According to PET-OMat-S (machine-learned potential), germanium on the gallium site (Ge_Ga) in D03 Fe3Ga (1 in 8) has a substitution energy of 0.0 eV.
At the vdW-DF-cx level, Cu substituting for Ru in Nb6RuIn in Pm-3 (1 in 4) (remark: doubtful: it includes the strain energy of another functional's geometry) shows a substitution energy of 1.5 eV.